Calculated properties

SrIrZnSn in R3m by r2SCAN → C11 145 GPa, C12 74.8 GPa, C13 31.6 GPa, C33 91.1 GPa, C44 21.7 GPa, C14 -6.6 GPa
C18H20N4O4 in P1, #1 by r²SCAN+rVV10 → C45 -0.2 GPa, C46 -1.2 GPa, C56 -0.8 GPa
CuTc2O8 in P-1, #2 by r²SCAN+rVV10 → C24 -5.6 GPa, C25 -1.2 GPa, C26 0.7 GPa, C34 1.8 GPa, C35 5.1 GPa, C36 6.6 GPa
Sr2CoAuN in P4/mmm, #123 by r2SCAN → C11 122 GPa, C12 30.0 GPa, C13 28.0 GPa, C33 234 GPa, C44 27.2 GPa, C66 23.0 GPa
CaAgAsO4 in Cmcm by r2SCAN → C11 147 GPa, C12 51.5 GPa, C13 57.9 GPa, C22 174 GPa, C23 83.1 GPa, C33 169 GPa
Ta3PdAl2C in Fd-3m by r2SCAN → C11 392 GPa, C12 128 GPa, C44 153 GPa
MgCu2Si in Cmcm, #63 by r2SCAN → C44 19.7 GPa, C55 40.2 GPa, C66 18.5 GPa
Y2AuTe in Cmcm, #63 by r²SCAN+rVV10 → C44 40.0 GPa, C55 71.0 GPa, C66 24.0 GPa
Mg8Zn in I4/mmm, #139 by r2SCAN → C11 72.9 GPa, C12 15.1 GPa, C13 37.8 GPa, C33 49.7 GPa, C44 28.7 GPa, C66 3.8 GPa
CaCu2Al5 in Immm, #71 by r2SCAN → C11 163 GPa, C12 52.9 GPa, C13 33.6 GPa, C22 178 GPa, C23 52.7 GPa, C33 163 GPa
Zn(N3)2 in C2, #5 by r2SCAN → C11 38.5 GPa, C12 18.4 GPa, C13 5.7 GPa, C22 33.0 GPa, C23 11.8 GPa, C33 42.7 GPa
La3Co2Sn3 in C2/m, #12 by r2SCAN → C46 -4.0 GPa